Simulation summary

formula, system, method, remark, result
reaction Mo(C6H6)2* + O* → Mo(cyclo[CCHCHCHCHCH])(C6H6)* + OH* on Mo(110) precovered with 9.1 O per nm², in-plane cell area 1.75 nm², harmonic transition-state theory on rev-vdW-DF2, "this method missed its lab check on clean surfaces' barriers; the barrier may be far too high, as the path may not begin at the reactant's lowest pose; may be too fast, as any rise to the separated fragments isn't counted", "log10(kf/s⁻¹) at 200 °C, per site at unit coverages -5.0; log10(kf/s⁻¹) at 300 °C, per site at unit coverages -1.9; log10(kf/s⁻¹) at 400 °C, per site at unit coverages 0.4"
gaseous Mo(NH2)(CO)2(NO), -, ωB97X-D3(BJ), -, net dipole moment 3.03 D
clean W(110) surface, "reaction TaCl5 → TaCl5* (between the inhibitors) at a full inhibitor layer of (dimethylamino)trimethylsilane (bound by SiMe3(NMe2) → SiC5H14N* + ½ H2; 2.0 per nm²), 10 Pa gas pressure, 1.48 nm² cell", transition-state theory on r2SCAN+rVV10, "not checked against measurements; from a constrained structure, not a true saddle; the inhibitors move aside, over an unknown barrier; the top may be a constrained point on the way into the layer; with estimated vibrations", "log10 of the net rate per site in s⁻¹ at 250 °C, ignoring competing reactions 3.5; log10 of the net rate per site in s⁻¹ at 400 °C, ignoring competing reactions 2.7; log10 of the net rate per site in s⁻¹ at 550 °C, ignoring competing reactions 2.2"
aqueous-phase ligand substitution [CeF2(H2O)6]⁺ + F⁻ → [CeF3(H2O)3] + 3 H2O, -, r2SCAN-D4/SMD//B3LYP-D4 with 12 explicit outer waters, "the same calculation in ωB97M-V/SMD missed its lab check; the method's mean absolute error on like measurements is 1.9 log units; Ce's f orbital was held fixed, which can move it by several kJ/mol", binding constant expressed as log10 K at 25 °C -3.6